crystal, system, method, "mean distance from P to 3 Si neighbours (for the defect's P, 64-site cell, one k-point) [Å]"
zincblende SiGe, "phosphorus–vacancy complex (PGe–VSi), ordered alloy, charge state +1, C_3v symmetry", RPBE at r2SCAN's lattice, 2.316